Computed values

| Formula | Case | Theory | Remark | Result |
|---|---|---|---|---|
| amorphous 1:4:1 indium-gallium-zinc oxide | O atom (bonded to 2 In, 1 Ga and 1 Zn; 3.88 Å from the defect) at interstitial H (charge -1; as a hydroxyl; nearest metals Ga at 2.4 Å, Zn at 2.5 Å, Ga at 2.8 Å, In at 2.8 Å and Zn at 3.0 Å) | LAK on r²SCAN geometries | such values missed their lab check; a learned potential made the glass; metals trap two of the electrons, and in HSE06 such forms are almost never as stable as charge +1 | electric quadrupole coupling constant C_Q of the O-17 nucleus -1.82 MHz |
| amorphous 2:3:1 indium-gallium-zinc oxide | O atom (bonded to 1 In and 2 Ga; 3.47 Å from the defect) at an O vacancy holding two H (charge 0; as two H on metals; the missing O was bonded to 1 In and 2 Ga; nearest metals Ga at 1.8 Å, In at 2.2 Å, Ga at 2.4 Å, Ga at 3.4 Å and Ga at 3.8 Å) | HSE06 on r²SCAN geometries | such values missed their lab check; a learned potential made the glass | electric quadrupole coupling constant C_Q of the O-17 nucleus 5.14 MHz |
| amorphous Ga-Zn mixed oxide with a molar Ga-to-Zn ratio of 5:1 | O atom (bonded to 2 Ga and 2 Zn; to 2 Ga and 1 Zn without the defect; 2.39 Å from the defect) at interstitial H (charge -1; as H on metal; nearest metals Ga at 1.5 Å, Ga at 2.4 Å, Ga at 2.6 Å, Ga at 3.0 Å and Ga at 3.1 Å) | r²SCAN | such values missed their lab check; a learned potential made the glass; usually not the lowest form at this charge | electric quadrupole coupling constant C_Q of the O-17 nucleus -3.98 MHz; EFG asymmetry parameter η 0.78 |
| amorphous Ga-Zn oxide (Ga:Zn = 2:1) | O atom (bonded to 1 Ga and 2 Zn; 3.92 Å from the defect) at interstitial H (charge +1; as a hydroxyl; nearest metals Ga at 2.4 Å, Zn at 2.5 Å, Zn at 2.6 Å, Ga at 2.8 Å and Ga at 3.1 Å) | LAK on r²SCAN geometries | such values missed their lab check; a learned potential made the glass | electric quadrupole coupling constant C_Q of the O-17 nucleus 5.20 MHz |
| amorphous In-Ga mixed oxide with a molar In-to-Ga ratio of 1:5 | O atom (bonded to 2 In and 1 Ga; 2.51 Å from the defect) at interstitial H (charge +1; as a hydroxyl; nearest metals Ga at 2.3 Å, Ga at 2.5 Å, Ga at 2.6 Å, Ga at 2.7 Å and Ga at 2.9 Å) | r²SCAN | such values missed their lab check; a learned potential made the glass | electric quadrupole coupling constant C_Q of the O-17 nucleus 5.09 MHz; EFG asymmetry parameter η 0.57 |
| amorphous In-Ga-Zn oxide (In:Ga:Zn = 3:2:1) | O atom (bonded to 3 In and 1 Zn; 2.42 Å from the defect) at an O vacancy (charge +2; the missing O was bonded to 1 In, 1 Ga and 2 Zn; nearest metals Ga at 2.3 Å, Zn at 2.3 Å, Zn at 2.5 Å, In at 2.6 Å and Zn at 3.1 Å) | HSE06 on r²SCAN geometries | such values missed their lab check; a learned potential made the glass | electric quadrupole coupling constant C_Q of the O-17 nucleus 6.03 MHz |
| amorphous In-Zn mixed oxide with a molar In-to-Zn ratio of 1:1 | O atom (bonded to 4 In at 2.11 to 2.27 Å) (the higher in coupling of 2 such), defect-free, quenched sample 6 | r²SCAN with semicore states | such values missed their lab check; a learned potential made the glass | electric quadrupole coupling constant C_Q of the O-17 nucleus 1.92 MHz |
| amorphous 1:3:2 indium-gallium-zinc oxide | O atom (bonded to 2 In, 1 Ga and 1 Zn; 2.84 Å from the defect) at interstitial H (charge -1; as a hydroxyl; nearest metals Zn at 2.3 Å, Zn at 2.4 Å, Ga at 2.6 Å, In at 2.6 Å and In at 3.0 Å) | HSE06 on r²SCAN geometries | such values missed their lab check; a learned potential made the glass; metals trap two of the electrons, and in HSE06 such forms are almost never as stable as charge +1 | electric quadrupole coupling constant C_Q of the O-17 nucleus 3.06 MHz |
| amorphous In-Ga-Zn oxide (In:Ga:Zn = 1:1:4) | O atom (bonded to 1 In and 3 Zn; 3.43 Å from the defect) at interstitial H (charge -1; as a hydroxyl; nearest metals Zn at 2.5 Å, In at 2.6 Å, Zn at 2.9 Å, In at 2.9 Å and Zn at 3.4 Å) | r²SCAN | such values missed their lab check; a learned potential made the glass; metals trap two of the electrons, and in HSE06 such forms are almost never as stable as charge +1; includes a lasting rearrangement of the glass | electric quadrupole coupling constant C_Q of the O-17 nucleus -2.41 MHz; EFG asymmetry parameter η 0.82 |
| amorphous In-Ga mixed oxide with a molar In-to-Ga ratio of 2:1 | O atom (bonded to 2 In and 2 Ga; 2.58 Å from the defect) at an O vacancy (charge +2; the missing O was bonded to 2 In and 1 Ga; nearest metals Ga at 2.6 Å, In at 2.6 Å, In at 2.8 Å, In at 3.2 Å and In at 3.4 Å) | r²SCAN | such values missed their lab check; a learned potential made the glass; includes a lasting rearrangement of the glass; the sign means little, as η is near 1 | electric quadrupole coupling constant C_Q of the O-17 nucleus -1.99 MHz; EFG asymmetry parameter η 0.98 |
| amorphous In-Ga mixed oxide with a molar In-to-Ga ratio of 1:2 | O atom (bonded to 1 In and 2 Ga; 3.84 Å from the defect) at an O vacancy holding one H (charge +1; as H on metal; the missing O was bonded to 2 Ga; nearest metals Ga at 1.8 Å, Ga at 2.0 Å, Ga at 2.7 Å, In at 3.3 Å and In at 3.6 Å) | r²SCAN | such values missed their lab check; a learned potential made the glass | electric quadrupole coupling constant C_Q of the O-17 nucleus 5.17 MHz; EFG asymmetry parameter η 0.52 |
| amorphous 5:1:6 indium-gallium-zinc oxide | O atom (neighbours Zn at 1.98 Å (which has 3 O), In at 2.05 Å (3 O), In at 2.20 Å (6 O), Zn at 2.38 Å (5 O); 2.9 Å from the defect) at an O vacancy holding one H (charge -1; as H on metal; the missing O was bonded to 1 In and 2 Zn; nearest metals Zn at 1.9 Å, Zn at 2.0 Å, In at 2.4 Å, In at 2.7 Å and Zn at 2.8 Å) | HSE06 on r²SCAN geometries | such values missed their lab check; a learned potential made the glass; metals trap two of the electrons, and in HSE06 such forms are almost never as stable as charge +1 | electric quadrupole coupling constant C_Q of the O-17 nucleus -2.35 MHz; EFG asymmetry parameter η 0.75 |
| glassy Ga2O3 | O atom (bonded to 3 Ga; 2.91 Å from the defect) at an O vacancy holding one H (charge -1; as H on metal; the missing O was bonded to 3 Ga; nearest metals Ga at 1.9 Å, Ga at 1.9 Å, Ga at 2.0 Å, Ga at 2.6 Å and Ga at 3.2 Å) | r²SCAN | such values missed their lab check; a learned potential made the glass; metals trap two of the electrons | electric quadrupole coupling constant C_Q of the O-17 nucleus 6.79 MHz; EFG asymmetry parameter η 0.39 |
| amorphous InGaZnO4 of low density (5.24 g/cm³) | O atom (bonded to 3 In and 1 Zn; 3.43 Å from the defect) at an O vacancy holding two H (charge 0; as two H on metals; the missing O was bonded to 1 In, 1 Ga and 1 Zn; nearest metals Ga at 1.7 Å, Zn at 2.0 Å, In at 2.6 Å, Zn at 3.0 Å and In at 3.6 Å) | r²SCAN | such values missed their lab check; a learned potential made the glass; includes a lasting rearrangement of the glass | electric quadrupole coupling constant C_Q of the O-17 nucleus 3.17 MHz; EFG asymmetry parameter η 0.66 |
| amorphous Ga-Zn mixed oxide with a molar Ga-to-Zn ratio of 1:5 | O atom (bonded to 1 Ga and 3 Zn; 2.68 Å from the defect) at an O vacancy holding two H (charge 0; as two H on metals; the missing O was bonded to 2 Ga and 1 Zn; nearest metals Ga at 1.8 Å, Zn at 2.0 Å, Ga at 2.8 Å, Zn at 3.2 Å and Zn at 3.3 Å) | r²SCAN | such values missed their lab check; a learned potential made the glass; includes a lasting rearrangement of the glass | electric quadrupole coupling constant C_Q of the O-17 nucleus 3.41 MHz; EFG asymmetry parameter η 0.51 |
| amorphous In-Zn oxide (In:Zn = 1:2) | O atom (bonded to 4 Zn; 3.09 Å from the defect) at an O vacancy (charge 0; the missing O was bonded to 1 In and 3 Zn; nearest metals Zn at 1.6 Å, In at 1.6 Å, Zn at 2.2 Å, Zn at 2.8 Å and In at 3.3 Å) | HSE06 on r²SCAN geometries | such values missed their lab check; a learned potential made the glass; it may ionize in a larger cell | electric quadrupole coupling constant C_Q of the O-17 nucleus 1.48 MHz |
| amorphous 1:2:1 indium-gallium-zinc oxide | O atom (bonded to 2 In, 1 Ga and 1 Zn; 2.87 Å from the defect) at interstitial H (charge -1; as H on metal; nearest metals Ga at 1.6 Å, Zn at 2.1 Å, In at 2.8 Å, Zn at 3.0 Å and Zn at 3.2 Å) | LAK on r²SCAN geometries | such values missed their lab check; a learned potential made the glass; usually not the lowest form at this charge | electric quadrupole coupling constant C_Q of the O-17 nucleus 2.78 MHz |
| amorphous In-Ga oxide (In:Ga = 1:1) | O atom (bonded to 1 In and 2 Ga; 3.10 Å from the defect) at an O vacancy (charge +2; the missing O was bonded to 3 Ga; nearest metals Ga at 2.2 Å, Ga at 2.2 Å, Ga at 2.8 Å, Ga at 2.9 Å and Ga at 3.5 Å) | LAK on r²SCAN geometries | such values missed their lab check; a learned potential made the glass | electric quadrupole coupling constant C_Q of the O-17 nucleus 5.51 MHz |
| amorphous Ga-Zn mixed oxide with a molar Ga-to-Zn ratio of 1:2 | O atom (neighbours Ga at 1.78 Å (which has 4 O), Zn at 1.91 Å (4 O), Zn at 1.94 Å (5 O); 3.29 Å from the defect) at an O vacancy holding one H (charge -1; as H on metal; the missing O was bonded to 2 Ga and 1 Zn; nearest metals Zn at 1.8 Å, Ga at 1.9 Å, Ga at 2.1 Å, Zn at 2.7 Å and Ga at 3.4 Å) | LAK on r²SCAN geometries | such values missed their lab check; a learned potential made the glass; metals trap two of the electrons, and in HSE06 such forms are almost never as stable as charge +1 | electric quadrupole coupling constant C_Q of the O-17 nucleus 3.90 MHz; EFG asymmetry parameter η 0.64 |
| amorphous Ga-Zn oxide (Ga:Zn = 1:1) | O atom (bonded to 3 Ga; to 3 Ga and 1 Zn without the defect; 2.78 Å from the defect) at an O vacancy holding one H (charge -1; as H on metal; the missing O was bonded to 1 Ga and 3 Zn; nearest metals Zn at 1.7 Å, Zn at 1.9 Å, Ga at 2.2 Å, Zn at 2.6 Å and Ga at 3.2 Å) | HSE06 on r²SCAN geometries | such values missed their lab check; a learned potential made the glass; metals trap two of the electrons | electric quadrupole coupling constant C_Q of the O-17 nucleus 4.33 MHz |
| amorphous In-Zn mixed oxide with a molar In-to-Zn ratio of 1:3 | O atom (bonded to 2 In and 2 Zn; 3.67 Å from the defect) at interstitial H (charge -1; as H on metal; nearest metals Zn at 1.6 Å, Zn at 1.7 Å, Zn at 2.7 Å, In at 2.9 Å and Zn at 3.2 Å) | HSE06 on r²SCAN geometries | such values missed their lab check; a learned potential made the glass; usually not the lowest form at this charge; includes a lasting rearrangement of the glass | electric quadrupole coupling constant C_Q of the O-17 nucleus 1.70 MHz |
| amorphous 2:1:3 indium-gallium-zinc oxide | O atom (bonded to 1 In, 1 Ga and 2 Zn; 2.52 Å from the defect) at an O vacancy holding one H (charge -1; as H on metal; the missing O was bonded to 2 In and 2 Zn; nearest metals Zn at 1.7 Å, In at 1.8 Å, Zn at 2.0 Å, In at 2.4 Å and In at 3.5 Å) | LAK on r²SCAN geometries | such values missed their lab check; a learned potential made the glass; it may ionize in a larger cell; metals trap two of the electrons, and in HSE06 such forms are almost never as stable as charge +1 | electric quadrupole coupling constant C_Q of the O-17 nucleus -2.72 MHz |
| amorphous 4:1:1 indium-gallium-zinc oxide | O atom (bonded to 3 In and 1 Ga at 1.87 to 2.41 Å), defect-free, quenched sample 6 | r²SCAN with semicore states | such values missed their lab check; a learned potential made the glass | electric quadrupole coupling constant C_Q of the O-17 nucleus 3.33 MHz |
| amorphous In-Zn mixed oxide with a molar In-to-Zn ratio of 2:1 | O atom (bonded to 4 In and 1 Zn at 2.13 to 2.50 Å), defect-free, quenched sample 4 | LAK on r²SCAN geometries | such values missed their lab check; a learned potential made the glass | electric quadrupole coupling constant C_Q of the O-17 nucleus -1.46 MHz |
| amorphous In-Ga mixed oxide with a molar In-to-Ga ratio of 3:1 | O atom (bonded to 4 In; to 5 In without the defect; 2.55 Å from the defect) at an O vacancy (charge +2; the missing O was bonded to 3 In and 1 Ga; nearest metals In at 2.1 Å, Ga at 2.4 Å, In at 2.5 Å, In at 2.7 Å and Ga at 3.3 Å) | HSE06 on r²SCAN geometries | such values missed their lab check; a learned potential made the glass | electric quadrupole coupling constant C_Q of the O-17 nucleus -2.61 MHz |
| amorphous In-Zn oxide (In:Zn = 5:1) | O atom (bonded to 3 In; 2.80 Å from the defect) at interstitial H (charge -1; as H on metal; nearest metals Zn at 1.8 Å, In at 2.0 Å, In at 3.3 Å, In at 3.3 Å and In at 3.4 Å) | LAK on r²SCAN geometries | such values missed their lab check; a learned potential made the glass; usually not the lowest form at this charge; the sign means little, as η is near 1 | electric quadrupole coupling constant C_Q of the O-17 nucleus -4.18 MHz |
| amorphous In-Ga-Zn oxide (In:Ga:Zn = 1:3:6) | O atom (bonded to 1 In and 2 Zn at 1.92 to 2.02 Å), defect-free, quenched sample 7 | r²SCAN with semicore states | such values missed their lab check; a learned potential made the glass | electric quadrupole coupling constant C_Q of the O-17 nucleus 5.52 MHz |